DFT results

Compound & Space group & Functional & Result \\
\hline
triclinic CaHPO4 & No. 1 & r2SCAN & electron m* at 10° relative to [1−11] 0.52 m_e; electron m* at 11° relative to [1−1−1] 0.55 m_e; electron m* at 17° relative to [110] 0.57 m_e \\
K3TlBr6 & No. 14 & r2SCAN+rVV10 & b-axis electron effective mass 1.5 m_e; electron m* at 15° relative to the c axis 1.5 m_e; effective mass of electrons at an angle of 15° to the normal of the (100) plane 2.0 m_e \\
Ba4PSe2Br & No. 10 & r2SCAN+rVV10 & b-axis electron effective mass 0.32 m_e; effective mass of electrons in the [101] direction 0.32 m_e; effective mass of electrons in the [10−1] direction 1.5 m_e \\
Cs3Sn2Cl7 & I4/mmm & r2SCAN+rVV10 & electron effective mass in the ab plane 0.23 m_e; electron effective mass along c 7.7 m_e \\
Ba3Fe2RhO9 & P63mc & r2SCAN+U & electron effective mass in the ab plane 2.0 m_e; electron effective mass along c 9.4 m_e \\
FePS3 & C2/m & r2SCAN+rVV10 & conduction-band effective mass along a 4.8 m_e \\
RaHfF6 & R-3m & r2SCAN & electron effective mass in the ab plane 0.82 m_e; electron effective mass along c 0.62 m_e \\
RaPoO3 & P21/m & r2SCAN+rVV10 & b-axis electron effective mass 0.93 m_e; effective mass mn* for electrons 5° away from the a axis 0.99 m_e; electron effective mass at 5° from the normal to the ab plane 13 m_e \\
Na2Cu2PoO6 & No. 12 & r2SCAN & b-axis electron effective mass 0.59 m_e; electron m* at 10° relative to [101] 0.77 m_e; electron m* at 11° relative to [10−1] 1.1 m_e \\
Ag2CuRhF6 & No. 14 & r2SCAN & me* (⊥ ab) 0.49 m_e; conduction-band effective mass along a 0.50 m_e; b-axis electron effective mass 0.50 m_e \\
Fe4(PO4)3 & No. 9 & r2SCAN+U & electron effective mass along c 28 m_e \\
Bi6MnTe10 & No. 166 & r2SCAN+rVV10 & electron effective mass in the ab plane 0.17 m_e; electron effective mass along c 3.4 m_e \\
ZnFeGe2O6 & No. 15 & r2SCAN+U & electron effective mass at 4° from the normal to the ab plane 0.30 m_e; effective mass mn* for electrons 4° away from the a axis 0.35 m_e; b-axis electron effective mass 0.36 m_e \\
CoPd3O6 & No. 65 & r2SCAN+U & electron effective mass along c 1.5 m_e; conduction-band effective mass along a 1.5 m_e; b-axis electron effective mass 2.5 m_e \\
NpCCl & No. 12 & r2SCAN+rVV10 & conduction-band effective mass along a 0.98 m_e; b-axis electron effective mass 1.1 m_e \\
RbFeCr2O8 & No. 62 & r2SCAN+U & b-axis electron effective mass 6.2 m_e; electron effective mass along c 32 m_e \\
Ag2GeTe3 & No. 36 & r2SCAN+rVV10 & electron effective mass along c 0.068 m_e; conduction-band effective mass along a 0.13 m_e; b-axis electron effective mass 0.18 m_e \\
Cs4Ce3YS8 & No. 166 & r2SCAN+rVV10 & electron effective mass in the ab plane 0.64 m_e; electron effective mass along c 0.68 m_e \\
V4O3F9 & P1 & r2SCAN+U & b-axis electron effective mass 1.9 m_e \\
SmOF & No. 62 & r2SCAN & conduction-band effective mass along a 1.1 m_e; electron effective mass along c 1.5 m_e; b-axis electron effective mass 1.7 m_e \\
MgSbS2Cl & No. 12 & r2SCAN+rVV10 & b-axis electron effective mass 0.20 m_e; electron m* at 18° relative to the c axis 0.95 m_e; effective mass of electrons at an angle of 18° to the normal of the (100) plane 4.7 m_e \\
MgMnF4 & No. 15 & r2SCAN+U & effective mass of electrons at an angle of 2° to the normal of the (100) plane 0.53 m_e; electron m* at 2° relative to the c axis 0.56 m_e; b-axis electron effective mass 0.60 m_e \\
HoYCr2O8 & No. 22 & r2SCAN+U & conduction-band effective mass along a 2.3 m_e; electron effective mass along c 6.9 m_e; b-axis electron effective mass 7.0 m_e \\
FrF5 & No. 15 & r2SCAN & electron effective mass at 11° from the normal to the ab plane 0.40 m_e; b-axis electron effective mass 8.1 m_e; effective mass mn* for electrons 11° away from the a axis 37 m_e \\
Bi2ZnF8 & No. 12 & r2SCAN & electron m* at 13° relative to the c axis 0.62 m_e; effective mass of electrons at an angle of 13° to the normal of the (100) plane 2.5 m_e; b-axis electron effective mass 3.3 m_e \\
RbMgH2F & P4/mmm & r2SCAN & electron effective mass in the ab plane 0.36 m_e; electron effective mass along c 0.71 m_e \\
Li2PoO3 & Cmme & r2SCAN+rVV10 & b-axis electron effective mass 0.70 m_e; electron effective mass along c 1.1 m_e; conduction-band effective mass along a 3.0 m_e \\
CsLuSe2 & No. 166 & r2SCAN+rVV10 & electron effective mass in the ab plane 0.40 m_e; electron effective mass along c 0.53 m_e \\
RaLaFeO4 & No. 107 & r2SCAN+U & electron effective mass in the ab plane 26 m_e; electron effective mass along c 34 m_e \\
Ba4SbAsO & No. 63 & r2SCAN+rVV10 & conduction-band effective mass along a 0.20 m_e; electron effective mass along c 0.21 m_e; b-axis electron effective mass 0.86 m_e \\
SrS2 & No. 140 & r2SCAN & electron effective mass in the ab plane 0.43 m_e; electron effective mass along c 1.7 m_e \\
Cs2(N3)Br & No. 127 & r2SCAN+rVV10 & electron effective mass in the ab plane 0.57 m_e; electron effective mass along c 1.2 m_e \\